Task: estimate the rev-vdW-DF2 result for Co(CO)3(NO) adsorbed on bare cubic TaN(100), distorted (coverage 0.65 per nm², intact) (remark: distant slab atoms move, so it may depend on the cell's size; the thin slab distorts; the surface is metastable, as it has a lower form).
Answer: shortest N(adsorbate)-Ta(surface) bond length 1.94 Å

Q: What does PBEsol give for non-polar orthorhombic Hf0.5Zr0.5O2 (space group Pbcn) co-doped with 3.12 cat.% In and 3.12 cat.% Ta (zero pressure, one Hf15Zr15InTaO64 SQS) (remark: not checked against measurements)?
A: The shortest cell edge in the pseudocubic setting is 4.938 Å, the pseudocubic lattice parameter bpc, with apc ≤ bpc ≤ cpc is 5.199 Å and the long-axis lattice parameter of the pseudocubic cell is 5.700 Å.

Task: estimate the unimolecular rate theory on PBE0-D3(BJ) result for gaseous Zn(C2H5)(acac) (10 Pa in 100 Pa of N2, acac: acetylacetonate) (remark: the same calculation in ωB97M-V missed its lab check on main-group rates).
Answer: log10(total rate constant/s⁻¹) for single-step unimolecular thermal decomposition at 100 °C -15.4, log10(total rate constant/s⁻¹) for single-step unimolecular thermal decomposition at 200 °C -9.4, log10(total rate constant/s⁻¹) for single-step unimolecular thermal decomposition at 300 °C -5.2, log10(total rate constant/s⁻¹) for single-step unimolecular thermal decomposition at 400 °C -1.6 and T(k_tot = 0.01 s⁻¹) for one-step unimolecular decomposition 390 °C

Task: estimate the r2SCAN result for an O atom (bonded to 2 In and 2 Zn; 3.68 Å from the defect) at an O vacancy holding one H (charge -1; as H on metal; the missing O was bonded to 3 In and 1 Zn; nearest metals Zn at 1.5 Å, Zn at 1.7 Å, Zn at 1.8 Å, Zn at 2.4 Å and Zn at 3.2 Å) in amorphous InGaZnO4 (remark: such values missed their lab check; a learned potential made the glass; metals trap two of the electrons, and in HSE06 such forms are almost never as stable as charge +1; includes a lasting rearrangement of the glass).
Answer: C_Q (e²qQ/h) of ¹⁷O 2.72 MHz and quadrupolar asymmetry parameter ηQ 0.83

Q: What does r2SCAN give for a freestanding NW (wire axis ∥ [111], D = 0.56 nm) of Rh (elemental rhodium) in #225 (longitudinal transport at 300 K, 12 atoms per period) (remark: not checked against measurements; a lower magnetic state may have been missed; magnetic here, unlike the bulk, perhaps spuriously; another spin state competes)?
A: The ballistic quantum conductance at ΔEF = -0.2 eV is 2.91 G₀, the ballistic quantum conductance at ΔEF = -0.1 eV is 3.24 G₀, the ballistic quantum conductance at ΔEF = +0.1 eV is 2.55 G₀ and the ballistic quantum conductance at ΔEF = +0.2 eV is 2.04 G₀.

Q: What does HSE06 give for nitrogen on the oxygen site with added hydrogen near the interface of a-Al2O3 on a-InGaZnO4 (2.7 angstroms inside the InGaZnO4 (amorphous) from interface 2) (remark: one site in one model; shallow levels aren't counted; includes a wider rearrangement of the stack; its depth differs with its charge)?
A: The stable charge state at the VBM of amorphous InGaZnO4 is 4 e and the equilibrium defect charge in the n-type limit, EF = EC of amorphous InGaZnO4 is 0.00 e.

Q: What does r2SCAN+rVV10 give for SrTiO3 (perovskite) ((111) epilayer with -0.5% biaxial strain, sp. gr. P-1) (remark: not checked against measurements; its symmetry isn't settled)?
A: The avg. bond distance for Sr is 2.735 Å, the shortest nearest-neighbour bond length at Sr sites is 2.623 Å, the effective CN of Sr atoms is 11.6, the maximum Sr displacement from the ideal position is 0.00 Å, the avg. bond distance for Ti is 1.948 Å and the shortest nearest-neighbour bond length at Ti sites is 1.946 Å.

Task: estimate the rev-vdW-DF2 result for SiHCH2CHCH2 adsorbed on Ni-terminated δ-Ni2Si(100) (axes b < a < c).
Answer: intramolecular Si–H bond length of the adsorbed species 1.66 Å

Task: estimate the r2SCAN on r2SCAN+rVV10 geometries result for intact adsorbed EtOH on amorphous Al2O3 with 7.2 F per nm² (coverage 0.90 per nm²) (remark: one small patch, and a learned potential made the glass; the surface is metastable, as it has a lower form).
Answer: vacuum-level shift upon adsorption (vs. the adsorbate-free surface) -1.06 eV

Q: What does r2SCAN on r2SCAN+rVV10 geometries give for one H2 molecule in densified amorphous SiO2 (at one cell's lowest site, centred 2.99 Å from the nearest atom of the undisturbed glass, closest contact H to O 2.69 Å) (remark: not checked against measurements; the glass is a bond-switching model)?
A: The ΔE_sol (free gas → dissolved state, negative if exothermic) is -0.05 eV.

Q: What does ωB97M(2)//PBE0-D3(BJ) give for the gas-phase reaction SnCl4 + H2O → SnCl3(OH) + HCl (remark: not checked against measurements)?
A: The ΔH(298 K) of reaction is 52.4 kJ/mol.

Task: estimate the HSE06 result for a Re-for-Ga substitution in ZB gallium monoarsenide (total spin moment of 1 μB in the +1 charge state and 0 μB in the 0 charge state) (remark: such energies were too low in their lab check).
Answer: vertical luminescence energy for conduction-band electron capture, initial defect charge +1 1.00 eV, vertical optical ionization energy, electron to the conduction band, initial charge state 0 1.15 eV, vertical luminescence energy for valence-band hole capture, initial defect charge 0 0.20 eV and Franck-Condon photoionization energy for hole release from charge +1 0.35 eV

Q: What does PBEsol + transition-state theory with r2SCAN vibrations give for TiSi2 (titanium disilicide) in #70 (Si excess of 0.2 at.%, cell axes labeled in order of increasing length) (remark: the same calculation in r2SCAN missed its lab check on diffusion in compounds; leaves out a mechanism that could be faster; a lower path may exist)?
A: The activation energy for net-transport (not tracer) diffusion of Si along the b axis at 300 °C is 1.89 eV, the log₁₀ of the b-axis Si diffusivity for net mass transport (not the tracer diffusivity) in cm²/s at 100 °C is -28.3, the log₁₀ of the b-axis Si diffusivity for net mass transport (not the tracer diffusivity) in cm²/s at 300 °C is -19.4 and the log₁₀ of the b-axis Si diffusivity for net mass transport (not the tracer diffusivity) in cm²/s at 400 °C is -16.9.

Task: estimate the B2GP-PLYP-D3(BJ)//ωB97X-D3(BJ) result for the gas-phase dissociation Mo(PhEt)(CO)3 → Mo(PhEt)(CO)2 + CO (PhEt: ethylbenzene) (remark: not checked against measurements).
Answer: bond dissociation energy at 0 K 2.37 eV

Q: What does r2SCAN+rVV10 give for a freestanding (001)-oriented rutile GeO2 (P42/mnm) film 9 cation layers thick (uncovered surfaces) (remark: not checked against measurements)?
A: The average bond length d_avg of surface O coordinated to 2 metal atoms is 1.88 Å and the average Bader charge of surface O_2c is -1.17 e.

Task: estimate the scalar-relativistic MP2 result for a neutral Ag atom interacting with a neutral Ta atom in vacuum (lowest-lying state found, central collision (b = 0), energy in the centre-of-mass frame) (remark: not checked against measurements; lacks spin-orbit coupling, which matters here).
Answer: minimum internuclear distance at a collision energy of 1 eV 2.021 Å, minimum internuclear distance at a collision energy of 3 eV 1.895 Å, minimum internuclear distance at a collision energy of 10 eV 1.679 Å, minimum internuclear distance at a collision energy of 30 eV 1.447 Å and minimum internuclear distance at a collision energy of 100 eV 1.187 Å

Task: estimate the PBEsol result for hexagonal NaNbO3 with 4H stacking (fully optimized at 0 GPa) (remark: not checked against measurements; functionals give different forms of the 4H hexagonal cell; the 4H hexagonal cell's phonons weren't tested).
Answer: energy above the perovskite phase 492.6 meV per formula unit

Task: estimate the r2SCAN result for Pca2₁ Hf0.25Zr0.75O2 with 6.25% Ba on cation sites, compensated by vacancies on 3.12% of O sites (σ = 0, Zr23Hf7Ba2O62 SQS (one configuration), monodomain, direction 1 = longest axis, direction 3 = +P defined from the fluorite structure) (remark: not checked against measurements).
Answer: elastic stiffness C44 81 GPa, elastic stiffness C55 70 GPa and elastic stiffness C66 95 GPa

Task: estimate the HSE06 result for interstitial tin within the layer of free-standing single-layer 1T-SnS2 (remark: the same atoms are lower as another defect; such sites, shapes and spins missed their lab check).
Answer: total spin moment, charge state +2 0.0 μ_B, total spin moment, charge state +1 1 μ_B, total spin moment, charge state 0 0.0 μ_B, total spin moment, charge state -1 1 μ_B and total spin moment, charge state -2 0.0 μ_B

Task: estimate the B3LYP-D4/C-PCM with no outer waters result for [Fe(NO3)3(H2O)2] in water (pentagonal bipyramidal, sextet, ligand bound by 5 O; ligand, in any protonation state: nitrate).
Answer: harmonic frequency of the highest-energy normal mode 3795 cm⁻¹

Q: What does transition-state theory on rev-vdW-DF2//r2SCAN+rVV10 give for MoO2Cl2 adsorbed on a full inhibitor layer of 3-hexyne (bound by hexyne → C6H9* + ½ H2; 2.7 per nm²), less one molecule per cell, on bare Cu(111) (1.48 nm² cell) (remark: not checked against measurements; with estimated vibrations)?
A: The Arrhenius activation energy for molecular desorption (400 °C) is 1.11 eV, the log10(k_des/s⁻¹) for molecular desorption at 250 °C is 6.7, the log10(k_des/s⁻¹) for molecular desorption at 400 °C is 9.1 and the log10(k_des/s⁻¹) for molecular desorption at 550 °C is 10.6.

Q: What does PBEsol give for the band of the rock of CH3 bonded to N (the 2nd highest in wavenumber of 3 such; one mode per cell) at the reacting site after the step Ge-H* + SiMe3(NMe2) → Ge-NMe2* + SiHMe3 on H/Ge(100)-(2×1) at 1 ML coverage (one H on each dimerized Ge) (cell covering 1.3 square nanometres) (remark: not checked against measurements; the product may have lower forms; rough, from few k-points)?
A: The sum of the two in-plane components of the infrared intensity per cell is 55 km/mol.

Q: What does HSE06 give for B on Si's site next to interstitial C in 4H-SiC in P63mc (4H polytype, charge 0, spin 1/2, on the hexagonal site of Si, about Cs symmetry, nucleus: Si with 4 C at 1.87 to 1.94 Å, 2.94 Å from the atom with the most spin, mean of 2 alike) (remark: the isotropic part lacks core polarization)?
A: The smallest-magnitude principal value of the ²⁹Si hyperfine tensor is -79.4 MHz, the ²⁹Si principal hyperfine coupling constant (intermediate in magnitude) is -79.6 MHz and the ²⁹Si A-tensor eigenvalue of greatest magnitude is -96.4 MHz.

Task: estimate the r2SCAN + dilute-defect thermodynamics with r2SCAN vibrations result for the Al vacancy in AlAu in #11 (Wyckoff multiplicity 2, site symmetry m, lowest such form found, β = 92°) (remark: this method missed its lab check on diffusion in compounds).
Answer: log10 ceq (per lattice site) at 400 °C, stoichiometric composition -5.7, lg cd at thermal equilibrium, 400 °C, +0.2 at.% Al off stoichiometry, cd per lattice site -7.5 and lg cd at thermal equilibrium, 400 °C, +0.2 at.% Au off stoichiometry, cd per lattice site -3.3

Task: estimate the scalar-relativistic LDA result for a neutral Al atom interacting with a neutral Zr atom in vacuum (lowest electronic state found, relative to the separated-atom limit) (remark: not checked against measurements).
Answer: pair interaction energy at an interatomic distance of 0.2 Å 9705.5 eV, pair interaction energy at an interatomic distance of 0.25 Å 5980.5 eV, pair interaction energy at an interatomic distance of 0.3 Å 3891.6 eV, pair interaction energy at an interatomic distance of 0.35 Å 2668.7 eV, pair interaction energy at an interatomic distance of 0.4 Å 1914.8 eV and pair interaction energy at an interatomic distance of 0.45 Å 1413.3 eV

Q: What does HSE06 (partly with r2SCAN force constants) + T-matrix and Boltzmann transport give for a P-for-Ga substitution in monoclinic gallium sesquioxide (Ga_tet site, net charge +2, defect conc. 1E20/cm³, temperature 300 K, relaxation-time approx., excluding free-carrier scattering) (remark: the same calculation in r2SCAN missed its lab check on dopants that give free carriers; the defect's scattering is probably a little low)?
A: The frequency at which the cumulative κL reaches 50% of its total is 2.1 THz and the phonon MFP Λ at κ_cum/κL = 50% is 80 nm.

Q: What does transition-state theory on r2SCAN+rVV10 give for the reaction [C2H3O2]H* + Ru(EtCp)2 → [C2H3O2]Ru(EtCp)* + EtCpH (Ru(EtCp)2 = bis(ethylcyclopentadienyl)ruthenium) at a full inhibitor layer of acetic acid (bound by AcOH + OH* → C2H3O2* + H2O; 3.9 per nm²) on a-Ta2O5 with a surface OH coverage of 4.7 per nm² (1.27 nm² periodic slab, gas held at 10 Pa) (remark: not checked against measurements; one patch of a glass that a learned potential made; the reference layer relaxed to a lower form; the slab has a lower form; with estimated vibrations)?
A: The log10 of the first-order rate constant for desorption of the gaseous product in s⁻¹ at 250 °C is 7.6 and the log10 of the reactive sticking coefficient at 250 °C is -13.4.

Task: estimate the scalar-relativistic r2SCAN result for a neutral Al atom interacting with a neutral In atom in vacuum (μ < 0 if In is δ−, lowest-energy electronic solution found).
Answer: μ at 0.5 Å separation 1.09 D, μ at 0.6 Å separation 1.95 D, μ at 0.7 Å separation 1.72 D, μ at 0.8 Å separation 1.03 D, μ at 0.9 Å separation 0.22 D and μ at 1 Å separation -0.41 D

Q: What does rev-vdW-DF2 give for Co adatom layer on Co/Si-terminated CoSi(100) (1.17 nm² of surface per periodic cell) (remark: not checked against measurements)?
A: The adlayer formation energy per adsorbate at 0.9/nm², with bulk Co as the reference state is 1.12 eV, the adlayer formation energy per adsorbate at 20.5/nm², with bulk Co as the reference state is 0.32 eV and the adlayer formation energy per adsorbate at 23.0/nm², with bulk Co as the reference state is 0.41 eV.

Task: estimate the rev-vdW-DF2 result for the sublimation Al2(NEt2)2H4(s) → Al2(NEt2)2H4(g) (molecular crystal in the P21/c structure, primitive cell of 2 formula units) (remark: this method missed its lab check on differences between like compounds; probably too high, as the crystal has no thermal expansion or disorder; a very soft mode may overstate the entropy and pressure).
Answer: ΔS_sub(298 K, 1 bar) 202 J/(mol K)

Task: estimate the HSE06-D3//r2SCAN+rVV10 result for GaMe3 adsorbed on Si(100)-(2×1), with one H on each dimer atom (coverage 0.85 per nm², reacted: split into GaC2H6 (on Si) and CH3 (on Si), 1 Ga-C bond opened) (remark: not checked against measurements; other products may be lower).
Answer: reactive chemisorption energy, gas-phase reference (negative = exothermic) -0.76 eV

Q: What does r2SCAN+rVV10 on rescaled rev-vdW-DF2 geometries give for Ru substituting for one Ni atom at a depth of 3.3 Å in Ni/Si-terminated NiSi(010) (lattice parameters b < a < c) (remark: the same calculation in rev-vdW-DF2 missed its lab check on pure metals)?
A: The substitution energy of Ru for Ni relative to solid Ru and ferromagnetic bulk Ni is 0.04 eV and the segregation energy relative to the equivalent site 5.0 Å below the surface (negative if this site is favored) is -0.02 eV.